Calculated properties

According to PET-MAD-S 1.6 (machine-learned potential), Cu3Ni3Sn2 in Pm (uniaxial strain ε = +2% along [100]) has an energy relative to the unstrained structure of 1.501 meV atom⁻¹ and an applied uniaxial stress (σ > 0 for tension) of 1.843 GPa. At the PBE+U level, CaFeLa2O6 in R-3 shows a largest local spin magnetic moment μ_spin of 3.730 Bohr magnetons.